An In atom (neighbours O at 2.02, 2.10, 2.12, 2.14 and 2.43 Å; nearest metal Zn at 2.89 Å; 2.45 Å from the defect) at an O vacancy (charge +2; the missing O was bonded to 2 In and 1 Zn; nearest metals Zn at 2.0 Å, In at 2.5 Å, In at 2.6 Å, Zn at 2.8 Å and Zn at 3.0 Å) in amorphous InGaZnO4 (cooled at 270 K/ps) was studied in HSE06 on r2SCAN geometries (remark: such values missed their lab check, which had only other elements; a learned potential made the glass; includes a lasting rearrangement of the glass), where its ¹¹⁵In C_Q equals -137 MHz and its EFG asymmetry parameter η equals 0.75.